monoclinic copper telluride (Cu2Te3) [C2/m, no. 12], (111) surface plane; r2SCAN (remark: perhaps lowered by a distortion); E_surf: 0.17 J/m2
cubic cesium aluminum oxide (CsAlO2) [Fd-3m, no. 227], (111) surface plane; r2SCAN; E_surf: 0.96 J/m2
Y3Zr2N4 [C2/m], (101) surface; r2SCAN; E_surf: 1.43 J/m2
orthorhombic Mn2Pd5Zn intermetallic [Pbam, no. 55], (010) surface plane; r2SCAN; E_surf: 1.75 J/m2
kesterite Na2ZnSnS4 (101); r2SCAN (remark: perhaps lowered by a distortion); E_surf: 0.41 J/m2
filled beta-manganese Mo3Co2N (111); r2SCAN; E_surf: 2.72 J/m2
rhombohedral palladium selenide (Pd3Se8) [R-3, no. 148], (12-32) surface plane; r2SCAN; E_surf: 0.38 J/m2
orthorhombic lutetium zirconium germanide (LuZrGe4) [Amm2, no. 38], (013) surface plane; r2SCAN; E_surf: 1.21 J/m2
tetragonal hafnium zirconium silicide (HfZr5Si4) [P4/m, no. 83], (310) surface plane; r2SCAN; E_surf: 2.17 J/m2
AgCuAl2S4 [I-4], (110) surface; r2SCAN; E_surf: 0.79 J/m2
orthorhombic Y3As2Se (105) [Immm, no. 71]; r2SCAN; E_surf: 0.88 J/m2
monoclinic As2Se2S (100) [C2/m, no. 12]; r2SCAN+rVV10; E_surf: 0.19 J/m2
monoclinic SrLaMnSbO6 (010) [Pc, no. 7]; r2SCAN; E_surf: 0.88 J/m2
monoclinic TlYP2Se6 (102) [P21, no. 4]; r2SCAN; E_surf: 0.25 J/m2
Pr2Rh2Cu [C2/c], (110) surface; r2SCAN; E_surf: 1.22 J/m2
monoclinic scandium nickel silicide (Sc2NiSi) [P21/m, no. 11], (100) surface plane, spin-restricted; r2SCAN+rVV10; E_surf: 1.30 J/m2